Within optB88-vdW, TiGa7 in #225 (using the TiAl7 cell parameters) is found to have a density of states within about 0.2 eV of the Fermi level of 0.541 states/eV per atom.
SnHgSeTe in #119 was studied in GGA-PBEsol, where its density of states within about 0.2 eV of the Fermi level equals 0.309 states/eV per atom.
Ag2NiAl3 in #156 was studied in GGA-PBEsol (remark: doubtful), where its density of states within about 0.2 eV of the Fermi level equals 0.362 states/eV per atom.
Within r²SCAN, V3Se2Te4 in #156 (ferromagnetic configuration) is found to have a density of states within about 0.2 eV of the Fermi level of 0.221 states/eV per atom, a spin polarisation near the Fermi level of 40.78 % and a largest spin moment on one atom of 1.307 μB.
Within vdW-DF3-opt2, La2Ni4CuSi3 in #115 is found to have a density of states within about 0.2 eV of the Fermi level of 0.705 states/eV per atom.
Within GGA-PBEsol, NbZrSTe3 in #156 is found to have a density of states within about 0.2 eV of the Fermi level of 0.742 states/eV per atom.
Within GGA-PBEsol, Fe4CoBi4 in #87 (using the Fe4CoSb4 cell parameters) is found to have a density of states within about 0.2 eV of the Fermi level of 1.034 states/eV per atom, a spin polarisation near the Fermi level of -37.30 % and a largest spin moment on one atom of 2.095 μB.
Cu8Co in #139 was studied in GAM, where its density of states within about 0.2 eV of the Fermi level equals 0.634 states/eV per atom, its spin polarisation near the Fermi level equals -45.35 % and its largest spin moment on one atom equals 1.817 μB.
HfTi3C2N2 in Pmmm was studied in MS2, where its density of states within about 0.2 eV of the Fermi level equals 0.272 states/eV per atom.
Sc2Cu2Al2InSn in #65 was studied in HSE, where its density of states within about 0.2 eV of the Fermi level equals 0.361 states/eV per atom, its shear modulus (Hill average) equals 51.29 GPa, its Young's modulus (Hill average) equals 128.2 GPa, its Poisson's ratio (Hill average) equals 0.250, its longitudinal speed of sound in a polycrystal equals 5.152 km/s and its transverse speed of sound in a polycrystal equals 2.974 km/s.
HfTi3Si4 in #47 (uniaxial strain ε = -2% along [100]) was studied in GGA-PBEsol, where its density of states within about 0.2 eV of the Fermi level equals 0.576 states/eV per atom, its energy relative to the unstrained cell equals 2.408 meV/atom and its uniaxial stress, positive in tension equals -2.480 GPa.
Within GGA-PBEsol, ZrNbC2 in #187 (at a pressure of 5 GPa) is found to have a density of states within about 0.2 eV of the Fermi level of 0.486 states/eV per atom and a mean Fermi velocity of 4.649 10⁵ m/s.